Computed values

crystal; system; theory; result
gaseous P(OH); -; PBE0-D3(BJ); "central-atom-to-ligand P-O distance 1.636 Å; q(P) of the central atom, IAO 0.34 e; Q_Bader of the central P 0.73 e"
the intermediate in the aqueous cleavage of the P-O bond of PO(OH)2-OPO(OH)2 (a cluster model of phosphosilicate glass) by acid hydrolysis with H3O⁺; "3 further explicit waters, etchant at 1 mol/L, associative path; at this point: adduct"; B3LYP-D4/C-PCM; r(P–O_leaving) 1.693 Å
gaseous P(OMe); name: methoxophosphorus; ωB97X-D3(BJ); phosphorus–oxygen distance 1.622 Å
the transition state in the aqueous cleavage of the P-O bond of [P(O)(OH)2-OP(O)2(OH)]⁻ by water; "3 further explicit waters, in pure water, direct path with no adduct; at this point: P-O forms and P-O breaks"; B3LYP-D4/C-PCM; "r(P–O_leaving) 2.413 Å; imaginary frequency (absolute value) 174 cm⁻¹; r(P–O, forming) 2.513 Å; angle between the forming bond and the leaving-group bond 176 deg"